DFT results

intermetallic WFeCo<sub>2</sub> (P4/mmm); DFT (r2SCAN); tungsten site moment: -0.40 μ_B; iron site moment: 2.20 μ_B; cobalt site moment: 0.24 μ_B
Na<sub>3</sub>GdI<sub>3</sub>Br<sub>3</sub> (R3); r²SCAN+rVV10; gadolinium site moment: 6.98 μ_B
Cu2MnS3 (Cmc21); DFT (r2SCAN); copper site moment: -0.28 μ_B; manganese site moment: 3.64 μ_B
Mg2Rh3Te (P-3m1); DFT (r2SCAN); tellurium site moment: 0.05 μ_B
intermetallic RhPt<sub>3</sub> (P4/mmm); DFT (r2SCAN); rhodium site moment: 1.08 μ_B
K<sub>4</sub>LiPa<sub>3</sub>S<sub>8</sub> (potassium lithium protactinium sulfide) (R-3m); r²SCAN+rVV10; protactinium site moment: 1.01 μ_B
UPH (P-6m2); DFT (r2SCAN); uranium site moment: 1.61 μ_B; phosphorus site moment: -0.10 μ_B
Ca<sub>2</sub>NiRh<sub>4</sub>Sb<sub>3</sub> (calcium nickel rhodium antimonide) (P-4m2); DFT (r2SCAN); nickel site moment: 0.77 μ_B
K<sub>2</sub>U<sub>2</sub>ZrS<sub>6</sub> (potassium uranium zirconium sulfide) (C2/m); r²SCAN+rVV10; uranium site moment: 2.38 μ_B; zirconium site moment: 0.25 μ_B
CsNiPaSe3 (P21/m); r²SCAN+rVV10; nickel site moment: -0.31 μ_B; protactinium site moment: 0.31 μ_B
NiMn<sub>2</sub>O<sub>6</sub> (nickel manganese oxide) (P-31m); r²SCAN+U; nickel site moment: -1.76 μ_B; manganese site moment: 2.52 μ_B; oxygen site moment: -0.32 μ_B
LiAgNpCl6 (P-31c); r²SCAN+U; neptunium site moment: 2.89 μ_B
intermetallic FeCo<sub>2</sub> (P2/m); DFT (r2SCAN); iron site moment: 2.90 μ_B
Na4GaNp3S8 (R-3m); DFT (r2SCAN); gallium site moment: 0.04 μ_B; neptunium site moment: 3.52 μ_B
Rb<sub>2</sub>CaUSe<sub>4</sub> (rubidium calcium uranium selenide) (P2/m); r²SCAN+rVV10; uranium site moment: 2.01 μ_B
Sc<sub>3</sub>Zr<sub>3</sub>FeSb<sub>2</sub> (scandium zirconium iron antimonide) (P-62m); DFT (r2SCAN); scandium site moment: 0.15 μ_B; iron site moment: 2.22 μ_B